{"formula": "bare monoclinic HfO2(-111)", "case": "ligand transfer O* + SiF4 → O-SiF3* + F*, which hands F to a top Hf atom (originally bonded to 6 O), 1.31 nm² cell", "xc": "rev-vdW-DF2//r2SCAN+rVV10", "remark": "not checked against measurements; a higher saddle may lie on the way; the saddle covers only a later part of the step; the saddle covers only part of the step", "reverse barrier [eV]": 0.12}
{"formula": "β-ZrF4(100)", "case": "ligand transfer F* + TiCl4 → Cl* + TiFCl3, which hands Cl to a top Zr atom (originally bonded to 6 F; already with 1 Cl in place of as many F), 1.54 nm² cell", "xc": "HSE06-D3(BJ)//r2SCAN+rVV10", "remark": "r2SCAN+rVV10 missed its lab check on barriers; a higher saddle may lie on the way; a lower path may exist", "activation barrier (from the adsorbed state) [eV]": 0.99, "transition-state energy (relative to the separated reactants) [eV]": 0.21, "reverse barrier (from the adsorbed products) [eV]": 0.60, "overall barrier (largest rise from any state to a later one, desorption included) [eV]": 1.02}
{"formula": "rhombohedral perovskite LaAlO3", "case": "F-Mg pair (F_O–Mg_Al), in its lowest form at each charge", "xc": "HSE", "remark": "rough, as the host's stress is far from linear; the supercell may bias an open shell's anisotropy; not checked against measurements", "transition level above the valence band top at a hydrostatic volume change of -1.5% (+2/+1) [eV]": 0.068, "transition level above the valence band top at a hydrostatic volume change of +1.5% (+2/+1) [eV]": 0.121, "transition level above the valence band top at +2% biaxial strain in the (001) plane (+2/+1) [eV]": 0.138, "transition level above the valence band top at -1% strain under uniaxial stress along [100] in the most favourable orientation (+2/+1) [eV]": 0.006, "transition level above the valence band top at +1% strain under uniaxial stress along [100] in the most favourable orientation (+2/+1) [eV]": 0.079}
{"formula": "α-cristobalite SiO2(101) surface with 4.9 single silanol groups per nm²", "case": "C atom (in C6H18N3Zr; bonded to 3 H and N; one of 2 alike) of the adsorbed product of the step O-Zr(NEtMe)3* + NH3 → O-Zr(NH2)(NEtMe)2* + HNEtMe (earlier: Zr(NEtMe)4 binds at O-H and loses NEtMe as HNEtMe), coverage 0.61 per nm²", "xc": "r2SCAN ΔSCF on r2SCAN+rVV10 geometries", "remark": "not checked against measurements; the product may have lower forms", "core-level C 1s binding-energy shift (relative to C bonded to 3 H and N in gaseous Zr(NEtMe)4, a mean over 4 such atoms) [eV]": 0.02, "initial-state part of the C 1s shift (relative to C bonded to 3 H and N in gaseous Zr(NEtMe)4, a mean over 4 such atoms) [eV]": 0.35, "final-state (screening) part of the C 1s shift (relative to C bonded to 3 H and N in gaseous Zr(NEtMe)4, a mean over 4 such atoms) [eV]": -0.33}
{"formula": "monoclinic ZrO2", "sg": "P21/c", "case": "interstitial N, net spin 1 μB at charge +4 and 0 μB at charge +3, in a metastable form at charge +4", "xc": "DD-r2SCAN", "remark": "one charge is never the lowest (negative U)", "mass-weighted displacement ΔQ between the charge states (+4/+3) [amu^½ Å]": 2.65, "largest displacement of an atom between the charge states (+4/+3) [Å]": 0.16}
{"formula": "cyclo[CH2CH2CH2CH2CH2] on D0₂₃ ZrAl3(110) with Al termination", "xc": "rev-vdW-DF2", "longest C-C bond length within the adsorbate [Å]": 1.55}
{"formula": "dimerized Si(100) (2×1) with a single Br chemisorbed on every dimer atom", "case": "one impact of a neutral 5 eV F atom, incident along the normal, on a line that passes 0.93 Å from Br 2.1 Å above the top and 0.70 Å from Si at the top, slab at 0 K", "xc": "r2SCAN molecular dynamics", "remark": "one trajectory, not a mean", "kinetic energy of the atoms that stay (at the run's end, after 542 fs) [eV]": 1.45, "gain in potential energy (at the run's end, after 542 fs) [eV]": 1.42, "energy carried off by the damping that stands for the surrounding solid (at the run's end, after 542 fs) [eV]": 0.72}
{"formula": "diamond-cubic Ge", "sg": "Fd-3m, cubic", "case": "C-S pair (C_Ge–S_Ge), at the measured lattice, charge 0, atom: Ge with 1 C at 1.94 Å and 3 Ge at 2.46 to 2.51 Å, 1.9 Å from the defect", "xc": "r2SCAN ΔSCF", "remark": "such values missed their lab check; one k-point can split like atoms by about 0.3 eV", "core-level Ge 2p binding-energy shift (relative to the perfect crystal) [eV]": 0.01, "initial-state part of the Ge 2p shift (relative to the perfect crystal) [eV]": -0.07, "final-state (screening) part of the Ge 2p shift (relative to the perfect crystal) [eV]": 0.08}
{"formula": "N_O defect near the interface between amorphous Al2O3 and the amorphous InGaZnO4 beneath it", "case": "0.4 Å into the amorphous Al2O3 from interface 2, at a site bonded to 2 Al + 2 In", "xc": "TASK", "remark": "one site in one model; a metastable level in HSE06; the glass itself may hold the carrier; includes a wider rearrangement of the stack; not converged with the cell's size; the same calculation in HSE06 missed its lab check", "transition level above valence band of amorphous InGaZnO4 (+3/+2) [eV]": 0.92}
{"formula": "C2H2* dissociation to 2 CH* on the Co/Si termination of CoSi2(110)", "xc": "rev-vdW-DF2", "remark": "this method missed its lab check", "activation barrier from the adsorbed reactant [eV]": 1.82, "energy of the transition state relative to the gas-phase reactant [eV]": -0.84}
{"formula": "short-circuited Mo(110)/ZrO2(001)/Mo(110) capacitor with a polar Pca2_1 film", "case": "8 cation planes thick, bcc Mo strained to fit the film, abrupt single-domain model, polarization counted from cubic fluorite, with 1/2 H added for each outermost cation at its top interface, polarized toward the top interface, planes counted from the interface that the polarization points away from", "xc": "r2SCAN+rVV10", "remark": "not checked against measurements", "density of states at the Fermi level in cation plane 7 [per eV per cation]": 0.0081, "density of states at the Fermi level in cation plane 8 [per eV per cation]": 0.15}
{"formula": "amorphous TeO2", "case": "reaction Te-O + NH3 → Te-NH2 + H-O of one molecule with one Te-O bond, at one 1.95 Å bond picked for a low transition state, with the attacked Te bonded to 4 O, and the leaving O to 2 Te at an angle of 134° to the bond", "xc": "r2SCAN+rVV10", "remark": "a learned potential made the glass; other bonds change too", "zero-point correction to the reaction energy (from the free gas and the empty glass) [eV]": 0.09}